At the a learned potential level, 69.3SiO₂–30.7Al₂O₃ glass (mol%) shows a mass density (ρ) of 2.468 g/cm3, an atomic density of 73.64 atoms/nm³ and an average coordination number of the cations of 4.135.

According to r2SCAN meta-GGA, 57.4SiO₂–36.2BaO–6.4P₂O₅ glass (mol%) (remark: a learned potential made the glass) has a zero-frequency dielectric constant of 8.53.

According to r2SCAN with HSE06's shift, 51ZrO₂–49TiO₂ glass (mol%) (remark: a learned potential made the glass) has a theoretical Eg (Tauc) of 4.21 eV and a refractive index at 633 nm of 2.292.

At the r2SCAN+rVV10 level, 27SiO₂–12GeO₂–61TeO₂ glass (mol%) (remark: a learned potential made the glass) shows a mass density (ρ) of 4.554 g/cm3, a Young modulus of 50.1 GPa, an average coordination number of the cations of 4.12, a mean bond length of 1.849 Å and an energy of formation ΔEf of -1.65 eV per atom.

At the r2SCAN with HSE06's shift level, 83.7HfO₂–16.3Y₂O₃ glass (mol%) (remark: a learned potential made the glass) shows a theoretical Eg (Tauc) of 5.46 eV and a refractive index at 633 nm of 2.065.

At the r2SCAN meta-GGA level, Ge₂₈Ga₈Se₅₀Te₁₄ glass (remark: a learned potential made the glass) shows a zero-frequency dielectric constant of 12.0.

According to HSE06 hybrid DFT, As₄₁S₅₉ glass (remark: a learned potential made the glass) has a theoretical Eg (without band tails) of 2.63 eV.

According to r2SCAN meta-GGA, 47.4ZrO₂–37HfO₂–15.6La₂O₃ glass (mol%) (remark: a learned potential made the glass) has a zero-frequency dielectric constant of 23.7.

At the r2SCAN+rVV10 level, 48.6SiO₂–20.3Na₂O–14.9B₂O₃–16.2BaO glass (mol%) (remark: a learned potential made the glass) shows a Young modulus of 43.8 GPa, an average coordination number of the cations of 4.65, a mean bond length of 2.095 Å and an energy of formation ΔEf of -2.75 eV per atom.

According to r2SCAN with HSE06's shift, amorphous Si66B34 oxide (remark: a learned potential made the glass) has a theoretical Eg (Tauc) of 8.28 eV and a refractive index at 633 nm of 1.448.

According to r2SCAN+rVV10, amorphous Ge36Ga9Te35Se20 (remark: a learned potential made the glass) has a mass density (ρ) of 5.160 g/cm3, a Young modulus of 26.7 GPa, a mean coordination of 2.99, a mean bond length of 2.603 Å and an energy of formation ΔEf of -0.0995 eV per atom.

According to r2SCAN+rVV10, amorphous Zr68Al17Sc15 oxynitride with 30% N (remark: a learned potential made the glass) has a mass density (ρ) of 4.950 g/cm3, a Young modulus of 145 GPa, an average coordination number of the cations of 5.70, a mean bond length of 2.104 Å and an energy of formation ΔEf of -2.97 eV per atom.